Simulation summary

| crystal | case | method | remark | adsorption energy before reaction (negative if bound) [eV] |
|---|---|---|---|---|
| α-cristobalite SiO2(101) with 4.9 single silanols per nm² | reaction Mg-O-H* + SiMe3(NMe2) → Mg-O-SiMe3* + HNMe2 (next cycle's ligand exchange; following O-H* + MgCp2 → O-Mg(C5H5)* + CpH and then O-Mg(C5H5)* + H2O → O-Mg(OH)* + CpH; the grafted Mg is bonded to two O and one OH of the surface), 1.63 nm² cell | rev-vdW-DF2//r²SCAN+rVV10 | not checked against measurements; the reference surface relaxed to a lower form; the starting fragment isn't quite the equation's | -1.00 |